## La2CuAlO6 (No. 148)
DFT (r2SCAN) results
magnetic moment: 0.00 μB per atom

## TlBa2SbO6 (Fm-3m)
DFT (r2SCAN) results
magnetic moment: 0.00 μB per atom

## YRh2Sn (No. 225)
DFT (r2SCAN) results
magnetic moment: 0.19 μB per atom

## BaZrF6 (R-3)
DFT-PBE results
magnetic moment: 0.00 μB per atom

## Cs2PdBr6 (cesium palladium(IV) bromide) (No. 164)
optB86b-vdW results
magnetic moment: 0.00 μB per atom

## K3Mn2Pd2F12 (No. 1)
r2SCAN+U results
remark: the magnetic order is undecided
magnetic moment: 0.47 μB per atom

## MgNiPtO4 (Imma)
r2SCAN+U results
magnetic moment: 0.00 μB per atom

## CsCu4Se4 (P21/m)
r2SCAN+rVV10 results
magnetic moment: 0.00 μB per atom